Computed values

Within DFT (LDA), Sc2Se2Te in Immm, orthorhombic is found to have a formation energy of -1.56 eV/atom.

Al2N3P3Si2Sr2 in P1, triclinic was studied in vdW-DF3-opt1 (remark: doubtful: it includes the strain energy of another functional's geometry), where its formation energy equals -1.00 eV/atom.

AlCuNiZr in F-43m, cubic was studied in DFT (LDA), where its lowest optical phonon at the zone centre (negative if imaginary) equals 123.4 cm⁻¹.

Within mBEEF, Zn2HfO4 in C2/m (remark: doubtful: it includes the strain energy of another functional's geometry) is found to have a formation energy of -2.51 eV/atom.

Within DFT (LDA), AlB4N5 in I-4m2, tetragonal is found to have a formation energy of -1.43 eV/atom.

Within rVV10, Zr3Te4 in R-3m is found to have a density of states within about 0.2 eV of the Fermi level of 0.788 states/eV per atom, a shear modulus (Hill average) of 11.64 GPa, a Young's modulus (Hill average) of 31.85 GPa, an elastic constant C11 of 57.94 GPa, an elastic constant C12 of 24.04 GPa and an elastic constant C13 of 35.62 GPa.

HfO4Sn in Cmmm, orthorhombic (+1% biaxial strain parallel to (001)) was studied in SevenNet-0 (machine-learned potential), where its volume equals 12.8 Å³/atom.

Within DFT (LDA), Cu2In2Te3S in C2 (remark: doubtful: the gap is so narrow that the bands may be crossed or inverted) is found to have a calculated band gap of 0.12 eV.

Au2LaP2Sr in P-3m1, trigonal was studied in DFT (r2SCAN), where its lowest optical phonon at the zone centre (negative if imaginary) equals 65.41 cm⁻¹.

Within hybrid DFT (HSE06), GeHfTa in Fmmm, orthorhombic is found to have a density of states within about 0.2 eV of the Fermi level of 0.416 states/eV per atom.

MgCd3S2Se2 in Fmm2 was studied in PET-OMat-S (machine-learned potential), where its formation energy equals -0.80 eV/atom.

Within r2SCAN+SOC, Ga2SeY2 in R-3m, rhombohedral is found to have a volume of 22.3 Å³/atom.

AsLiOSr2 in P4/mmm, tetragonal was studied in DFT-PBEsol, where its bulk modulus equals 57 GPa.

Within rev-vdW-DF2, AlGeNi in F-43m, cubic (uniaxially strained by +1.6% along [110]) is found to have a lowest optical phonon at the zone centre (negative if imaginary) of 186.9 cm⁻¹.

Ge2NiPd2Ru in P-4m2, tetragonal (uniaxially strained by +1% along [001]) was studied in PET-OMat-S (machine-learned potential) (remark: without LO-TO splitting), where its highest zone-center phonon frequency equals 267 cm-1.

hexagonal CdS ([0001] axis strained by +2%, remaining dimensions unchanged) was studied in PET-OMat-S (machine-learned potential), where its energy relative to the unstrained cell equals 2.745 meV/atom and its uniaxial stress, positive in tension equals 1.679 GPa.